Calculations on Co on the Ir site in Ca4Ir [Pm-3m, No. 221] (1/8 substitution) with PET-OMat-S (machine-learned potential) yield a substitution energy of 1.5 eV.
With PBEsol, we obtain for Mg3Pt7 [C2/m, No. 12] (remark: without LO-TO splitting) a highest zone-center phonon frequency of 314 cm-1.